At the HSE06 (partly with r2SCAN force constants) + T-matrix and Boltzmann transport level, a cadmium substitutional on carbon in 4H-SiC in P63mc (4H, C(h) site, neutral charge state, 2 unpaired electrons, defect concentration 1×10²⁰ cm⁻³) (remark: the same calculation in r2SCAN missed its lab check; leaves out scattering by the defect's spin or reorientation; from a small supercell, whose images affect the defect strongly) shows an average phonon-defect relaxation rate 1/τ at 2 THz, force-constant change only of 0.69 ns⁻¹, an average phonon-defect relaxation rate 1/τ at 3 THz, force-constant change only of 4.2 ns⁻¹, an average phonon-defect relaxation rate 1/τ at 4 THz, force-constant change only of 21 ns⁻¹, an average phonon-defect relaxation rate 1/τ at 6 THz, force-constant change only of 280 ns⁻¹, an average phonon-defect relaxation rate 1/τ at 8 THz, force-constant change only of 200 ns⁻¹ and an average phonon-defect relaxation rate 1/τ at 12 THz, force-constant change only of 150 ns⁻¹.

According to PBE0-D3(BJ) on r2SCAN+rVV10 geometries, the reaction Si-O + H2S → Si-SH + H-O of one molecule with one Si-O bond in Si22C22O33H66 supercell representing low-k OSG (SiCOH) with one terminal methyl per Si (3 typical bonds, averaged) (remark: barely checked against measurements; the glass is a bond-switching model; probably about 0.2 eV too low, to judge by coupled cluster on molecules; at some sites a higher saddle may lie on the way) has a TS energy (relative to the isolated molecule and bare glass) of 1.71 eV and an energy barrier relative to the most stable pre-reaction complex at the bond of 2.01 eV.

According to optB86b-vdW, a HfSSe (Se-Hf-S from the bottom) on SnS2 bilayer in AbC AbC stacking (stacking notation starts at the bottom, capitals mark anions, common in-plane lattice imposed on the layers) (remark: not checked against measurements) has a valence band maximum with respect to the top-surface vacuum level of -5.884 eV and a vacuum-aligned CBM (top-side vacuum reference) of -5.362 eV.

At the r2SCAN+rVV10 level, polar o-ZrO2 with 12.5% of the cations replaced by Ce (ε = 0% (biaxial), (111) film, Zr28Ce4O64 SQS supercell, uniform P reversal, spacer and polar layers trading places) (remark: not checked against measurements) shows a switching barrier Eb of 24.6 meV per formula unit, an end-point energy difference of the switching path (final minus initial) at fixed dopant arrangement of 5.1 meV per formula unit, a ½ΔP on switching, c-axis component of 47.3 μC/cm2 and a spontaneous polarization along the film normal of 27.5 μC/cm2.

According to PBE0-D3(BJ)/SMD//B3LYP-D4, Si-O scission by HF2⁻ (aqueous, HSQ cluster model SiH(OSiH3)2-OSiH3) (associative pathway, 3 additional explicit waters, etchant concentration 1 mol/L) (remark: this method missed its lab check; no saddle was found, so a constrained structure stands in for it) has a Gibbs free energy of the first transition state (Si-F bond formation) relative to the separated reactants at 25 °C of 51.1 kJ mol⁻¹.

According to r2SCAN+rVV10, a rearranged bare (0001)-oriented beta-Si3N4 surface after adsorbing 4.0 × 10¹⁴ Cl atoms/cm² (in-plane supercell area: 1.50 nm2) (remark: a rebuilt layer, which a real surface needn't reach) has a number of back bonds broken in the simulation cell of 13.

According to HSE06, a defect pair of a lanthanum substitutional on hafnium and an yttrium substitutional on hafnium in HfSiO4 in I41/amd (charge 0, spin 1, about C1 symmetry, nucleus: O with 1 Si at 1.60 Å, 1 Y at 2.29 Å and 1 La at 2.38 Å, 5.39 Å from the atom with the most spin) (remark: the defect's images may have set the spin's place) has an oxygen-17 hyperfine interaction tensor eigenvalue closest to zero of 20.4 MHz, an intermediate-magnitude principal value of the ¹⁷O hyperfine tensor of 21.0 MHz, a ¹⁷O HFC principal value Aii (greatest in magnitude) of -70.2 MHz and an A_iso^core(¹⁷O) of 25.7 MHz.

According to RPBE ΔSCF on r2SCAN+rVV10 geometries, a Zr atom (bonded to 4 Cl, and to 4 W of the surface) of intact adsorbed ZrCl4 on bare W(110) (coverage 0.88 per nm²) (remark: not checked against measurements; partly dissociated, with a bond stretched by over 18%; less sure for a transition metal in a compound) has a Zr 3d5/2 BE shift from Zr with 4 bonded Cl neighbors in ZrCl4 vapor (WF of the adsorbate-free surface added) of -4.71 eV.

At the B2GP-PLYP-D3(BJ)//ωB97X-D3(BJ) level, the gas-phase dissociation AsMe2(OiPr) → AsMe2 + OiPr (remark: not checked against measurements) shows a bond dissociation energy (BDE) at 0 K of 3.17 eV.

At the r2SCAN level, a hafnium substitutional on tantalum in TaSi2 in P6222 (remark: not checked against measurements) shows a heat of solution of hafnium (references: bulk Hf and bulk Ta) of -0.05 eV.

At the r2SCAN+rVV10 level, an F atom (bonded to C; one of 6 alike) of intact adsorbed hexafluoroacetylacetone (enol) on a-HfO2 with F coverage of 6.7 nm⁻² (coverage 0.84 × 10¹⁴ cm⁻²) (remark: one small patch, and a learned potential made the glass; the surface is metastable, as it has a lower form; a bond of the surface opens) shows a fluorine–carbon bond length of 1.33 Å and a z coordinate relative to the highest non-hydrogen atom of the slab without adsorbate of 0.3 Å.

At the r2SCAN+rVV10 level, the reaction Si-Si + H2S → Si-SH + H-Si of one molecule with one Si-Si bond in a-SiC:H (42 at.% H, Si40C44H60) (one typical site, d(Si–Si) = 2.31 Å, attacked Si coordination 1 H + 2 C + 1 Si, leaving Si coordination 2 C + 2 Si, angles to the bond at the leaving atom 103°, 113°, 114°) (remark: this method missed its lab check on reaction energies; the glass is a bond-switching model) shows a ΔEr with respect to the isolated gas molecule and the empty glass host (exothermic if < 0) of 1.06 eV.

At the r2SCAN level, interstitial O at the metastable form of the coincidence interface of NiAl(110) with N-terminated wurtzite AlN(000-1) (solute coverage 1 atom per 0.93 nm², 8:11 coincidence cell, 12.4° rotation, AlN strained 3.7% and -2.7%) (remark: not checked against measurements; an idealized interface, with no sites tried inside the AlN; the clean interface may be only metastable; it's nearly two separate defects in one place) shows a segregation energy for the energetically preferred site, interstitial solute in bulk NiAl as reference (negative = stable segregation) of -3.07 eV.

According to LAK on r2SCAN geometries, heavily doped SiGe (F-43m) with 3.12% substitution of Ge by Zn ([Zn] = 7.3×10²⁰ cm⁻³) (ordered alloy, periodic dopants in charge state q = 0, undoped lattice parameters from r2SCAN, w/o SOC) (remark: the same calculation in HSE06 missed its lab check) has an optical effective mass of the undoped host at the same hole concentration in the rigid-band approximation of 0.363 mₑ and an unscreened plasma energy Ep for an equal density of holes in the frozen band structure of the undoped crystal of 2.36 eV.

At the RPBE ΔSCF on r2SCAN+rVV10 geometries level, a Si atom (bonded to 2 C and 2 Cl) of intact adsorbed SiMe2Cl2 on adsorbate-free Ru (0001) facet (coverage 0.99 × 10¹⁴ cm⁻²) (remark: its lab check passed, but had no case like this; at best metastable, as a reacted form is lower) shows a BE(Si 2p3/2) relative to the Fermi edge with single-line experimental calibration of 102.13 eV.

At the r2SCAN level, a defect pair of a gallium substitutional on aluminum and a nitrogen substitutional on oxygen in θ-Al2O3 (charge -1, at a 4-fold site of O, Cs symmetry, atom: the defect's N, with 1 Ga and 3 Al as neighbours) shows a largest wavenumber from the one-atom partial Hessian (rest of the lattice frozen) of 869 cm^-1, a ν̃_E (intermediate-stiffness axis, all other atoms fixed) of 667 cm^-1 and a lowest vibrational wavenumber from the single-atom partial Hessian (all other atoms frozen) of 617 cm^-1.

At the DD-PBE0 level, hydrogen interstitial (H_i) in amorphous Ga-Sn oxide with Ga:Sn = 1:1 (remark: a learned potential made the glass; not checked against measurements; only 5 of 12 sites gave a value) shows a σ(Em,min) over sites, metal-bound H → OH, q = -1 of 0.25 eV.

At the HISS level, a Ge monovacancy near the interface between GeO2 and Ge(001) (0.1 Å into the amorphous GeO2 from interface 2, at a site bonded to 1 Ge + 3 O, Fermi level at the VBM of Ge, against Ge) (remark: one site in one model; the defect moves or rebonds away from this site; not checked against measurements) shows a formation energy of the -1 charge state of 3.08 eV and a formation energy of the -2 charge state of 3.76 eV.

At the rev-vdW-DF2 level, the reaction Sc(Me-amd)3* + H* → Sc(Me-amd)2* + HMe-amd* on Al/Sc-terminated Al3Sc(111) precovered with 6.9 H per nm² (2.03 nm² cell, HMe-amd: N,N'-dimethylacetamidine, Me-amd: N,N'-dimethylacetamidinate) (remark: this method missed its lab check on clean surfaces' barriers; the search may have missed a lower arrangement of the layer; the barrier may be too low, as DFT didn't follow the whole path; a lower path may have been missed; only an estimate, as no saddle converged) shows an ETS − EIS, with the reactants adsorbed separately as the initial state of 1.27 eV.

According to HSE06 ΔSCF, a Ga atom (bonded to 3 O at 1.92 to 1.99 Å and 1 Hf at 3.13 Å; 1.5 Å from the defect's centre; 0.5 Å into the amorphous InGaZn4O7 from the interface) at an O vacancy (charge 0; 0.6 Å into the amorphous InGaZn4O7 from the interface) in a stack of amorphous HfO2 on amorphous InGaZn4O7 (remark: atoms' shifts narrowly missed their lab check; one small model of the interface) has a Ga 2p core-level shift with respect to the mean binding energy in the interior of a-InGaZn4O7 without the defect of -1.02 eV.

At the r2SCAN level, a free-standing 0.83 nm thick (101) film of IrSi in Pnma (12 atomic layers, both faces Ir-terminated and cut 0.21 Å above the next Si layer, 300 K, current along [010], by projection on atomic spheres) (remark: magnetic here, unlike the bulk, perhaps spuriously; functionals differ widely on its moments) shows a proportion of the total ballistic conductance G_bal in atomic plane 1 from the top (a plane of iridium) of 17.8 %, a proportion of the total ballistic conductance G_bal in atomic plane 2 from the top (a plane of silicon) of 2.1 %, a proportion of the total ballistic conductance G_bal in atomic plane 3 from the top (a plane of silicon) of 1.8 %, a proportion of the total ballistic conductance G_bal in atomic plane 4 from the top (a plane of silicon) of 1.0 %, a proportion of the total ballistic conductance G_bal in atomic plane 5 from the top (a plane of silicon) of 1.4 % and a proportion of the total ballistic conductance G_bal in atomic plane 6 from the top (a plane of iridium) of 26.0 %.

At the HSE06 (relaxed in HSE06) level, oxygen interstitial (O_i) in a-In-Ga-Zn-O with In:Ga:Zn = 1:4:1 (site hosting a peroxo group at defect charge 0, one O having Ga neighbors at 1.92 and 1.95 Å, its partner Ga at 2.03 Å and Zn at 2.06 Å) (remark: a learned potential made the glass; not checked against measurements, and a related check on crystals missed; one site in one model; includes a lasting rearrangement of the glass) shows a defect correlation energy U_eff of -0.82 eV.

At the r2SCAN on r2SCAN+rVV10 geometries level, the reaction As-Se + HF → As-F + H-Se of one molecule with one As-Se bond in As2Se3 glass (lowest value found among bonds of this type) (remark: the same calculation in r2SCAN+rVV10 missed its lab check on reaction energies; a learned potential made the glass) shows a ΔEr with respect to the isolated gas molecule and the empty glass host (exothermic if < 0) of 0.16 eV.

According to r2SCAN-D4//ωB97X-D3(BJ), the gas-phase dissociation NbF4(OtBu) → NbF3(OtBu) + F (remark: not checked against measurements) has a bond dissociation energy (BDE) at 0 K of 5.59 eV.

According to HSE06 ΔSCF on r2SCAN geometries, an O atom (neighbours Ga at 1.83 Å (which has 4 O), Ga at 1.96 Å (5 O), Ga at 1.97 Å (5 O)) in amorphous Ga-Zn-O with Ga:Zn = 5:1 (melt-quench model no. 7, without defects) (remark: not checked against measurements; a learned potential made the glass) has a XPS chemical shift ΔEb of the O 1s level relative to its mean in the defect-free film of -0.46 eV.

At the HSE06 level, a lithium substitutional on silicon in zircon-type ZrSiO4 (remark: the carriers may be the host's own; a charge may not be stable) shows a highest stable defect charge state of 3 e.

According to a mean-field microkinetic model on optB88-vdW//rev-vdW-DF2 (worse than guessing on published processes), thermal ALD of copper on Cu(111) with [CuI]3 as the precursor, followed by O2 and then NH3 (doses: 10 Pa for 2 s then 100 Pa for 10 s then 100 Pa for 10 s, with 5 s purges) (remark: this model missed its lab check; growth may be false or begin too cold, as the functionals may put it too far downhill; saturation is unsure, as dense layers rebuild the surface; self-limited growth, with solid Cu3N (which is unstable to its elements at 300 °C, and so stands for an impure film) favoured) has a net Cu GPC at 200 °C of 2.6 atoms/nm² and a net Cu GPC at 300 °C of 5.3 atoms/nm².

According to rev-vdW-DF2, CCHCH2CHCCHC on Pt(111) has a d_min(C–Pt), adsorbate C to surface Pt of 1.96 Å and a maximum C-C bond length within the adsorbate of 1.52 Å.

According to DD-RSH-CAM, a gallium substitutional on germanium in α-GeSe (remark: a charge may not be stable; this method missed its lab check) has a (0/1-) acceptor level above the valence band of 0.49 eV.

According to LDA on r2SCAN+rVV10 geometries, a shorted metal-ferroelectric-metal structure of Pca2_1 ZrO2(001) with Ti-terminated TiN(111) as top and bottom electrodes (8 cation planes thick, rock-salt TiN strained to fit the film, abrupt single-domain model, polarization counted from cubic fluorite, with 1/2 H added for each outermost cation at its top interface) (remark: not checked against measurements; a band edge is near the Fermi level in r2SCAN+rVV10, so carriers may spill into the film; electrons in the film probably pin an interface's barrier; such voltages were far off in lab checks, mostly with the wrong sign) has a built-in potential Vbi (n-type Schottky barrier at the top electrode minus that at the bottom, at D = 0) of 0.04 V.

According to LC-ωPBE-D3(BJ)/SMD//B3LYP-D4, the aqueous cleavage of the Si-Si bond of SiH2-SiH2 in the ring SiH2(SiH2)4 (a cluster model of amorphous silicon) by water (direct mechanism in pure water, no adduct, 3 extra explicit H2O) (remark: this method missed its lab check) has a Gibbs free energy barrier at 25 °C (largest rise from the reactants or any preceding minimum) of 125.3 kJ mol⁻¹ and a common logarithm of the transition-state theory (TST) rate per bond per second in pure water at 25 °C of -9.2.

According to LAK on r2SCAN geometries, a Ga atom (bonded to 4 O; 2.72 Å from the defect) at interstitial H (charge -1; as H on metal; nearest metals Ga at 1.6 Å, Ga at 2.7 Å, Ga at 2.9 Å, Zn at 3.2 Å and Zn at 3.4 Å) in amorphous In-Ga-Zn-O (In:Ga:Zn = 1:2:1) (remark: such values missed their lab check; a learned potential made the glass; usually not the lowest form at this charge) has a C_Q (e²qQ/h) of ⁷¹Ga of -16.1 MHz.